Computed values

compound, symmetry, functional, computed band gap [eV], experimental value
Mg4HgZn3Te8, P-4, HSE06, 2.4, -
TiSb2O5, P2_1/m, HSE06, 4.2, -
AuSi2P3, Imm2, HSEsol, 0.0, -
C-type scandium oxide, -, r2SCANh, 5.4, band gap = 6.0 eV (approximate)
CdSnSe3, C222_1, HSE06, 1.9, -
ZrH3, R3m, r²SCAN, 0.0, -
Li2Sr5Ca10Si4S18, R-3m, r2SCAN+rVV10, 1.0, -
Mo8O15N, P1, r²SCAN, 0.0, -